Calculated properties

Task: estimate the PBE+D3(BJ) result for Ti$_{3}$Se$_{4}$Te$_{2}$ (space group P$\bar{3}$m1, trigonal).
Answer: average volume per atom 21.8 A^3/atom

Q: What does GGA-PBEsol give for CoVSi$_{4}$ (space group R$\bar{3}$m, rhombohedral)?
A: The formation energy is -0.37 eV/atom.

Q: What does GGA-PBE give for tin(IV) oxide (SnO$_{2}$) (space group Fd$\bar{3}$m, cubic)?
A: The bulk elastic modulus is 75 GPa.
Experimentally, SnO2 (rutile, P42/mnm) has a bulk modulus of 212.3 GPa.

Q: What does MEAM (force field) give for γ-titanium monoaluminide (space group P4/mmm, tetragonal)?
A: The average volume per atom is 16.5 A^3/atom.